Simulation summary

- MoSbBi (space group I4/mmm, No. 139), at 4 GPa: vdW-DF-cx (remark: doubtful) density of states within about 0.2 eV of the Fermi level 0.579 states/eV per atom
- LaHfCu2 (space group P4/mmm): DFT (PBEsol) density of states within about 0.2 eV of the Fermi level 1.079 states/eV per atom, mean Fermi velocity 3.351 10⁵ m/s, Drude plasma energy (mean over directions) 5.164 eV, Drude plasma energy (in the basal plane) 5.332 eV, Drude plasma energy (along c) 4.813 eV, resistivity times mean free path, ρλ (mean over directions) 8.955 10⁻¹⁶ Ω m²
- CaYTeSe (space group R3m, No. 160): DFT-LDA density of states within about 0.2 eV of the Fermi level 0.379 states/eV per atom, mean Fermi velocity 5.981 10⁵ m/s
- ScPtPdIn (space group F-43m, No. 216), -3.6% biaxial strain in the (111) plane: mBEEF density of states within about 0.2 eV of the Fermi level 0.428 states/eV per atom, mean Fermi velocity 7.168 10⁵ m/s, energy relative to the unstrained cell 38.62 meV/atom, mean in-plane stress, positive in tension -10.20 GPa
- Y3PtAl3Si2 (space group P-62m, No. 189): DFT (PBEsol) density of states within about 0.2 eV of the Fermi level 0.393 states/eV per atom, shear modulus (Hill average) 71.04 GPa, Young's modulus (Hill average) 174.5 GPa, elastic constant C11 174.0 GPa, elastic constant C12 67.78 GPa, elastic constant C13 69.23 GPa
- Mn2NiSi (space group P4/mmm, No. 123): DFT (PBEsol) density of states within about 0.2 eV of the Fermi level 0.895 states/eV per atom, mean Fermi velocity 2.242 10⁵ m/s, spin polarisation near the Fermi level -2.81 %, shear modulus (Hill average) 90.93 GPa, Young's modulus (Hill average) 236.1 GPa, largest spin moment on one atom 1.869 μB
- Sc2Zn2Sn (space group Cmmm, No. 65): r2SCAN+rVV10+SOC density of states within about 0.2 eV of the Fermi level 0.794 states/eV per atom
- Ti2Pt2Ni2InAl (space group P-4m2, No. 115), at 3 GPa: r2SCAN meta-GGA density of states within about 0.2 eV of the Fermi level 0.749 states/eV per atom